Simulation summary

Within PBEsol, orthorhombic CdNaSb [Pnma] (+1.6% biaxial strain in the (001) plane, other dimensions held) is found to have a lowest zone-center optical phonon frequency (negative if imaginary) of 34.13 cm-1.